First-principles data

Formula; Symmetry; System; Functional; {001} Wulff area fraction [%]
tetragonal NdTe4Tl; P4/nbm, No. 125; face: (0 0 1); r²SCAN+rVV10; 42
La2O2ICl; P4mm; face: (0 0 1); DFT-r2SCAN; 76
SrLaSbTe; P4/mmm; face: (0 0 1); r²SCAN+rVV10; 34
monoclinic potassium cyanamide (K2CN2); C2/m, No. 12; face: (0 0 1); DFT-r2SCAN; 34
monoclinic sodium cuprate(III) (NaCuO2); C2/m, No. 12; face: (0 0 1); DFT-r2SCAN; 3